First-principles data

DFT (PBE) run on TiIn(112̄0) in P6̄m2, t_film = 9.3 Å finished: net moment = 0.04 μB per atom
WC run on TiCoGe in P6̄2m finished: net moment = 0.09 μB per atom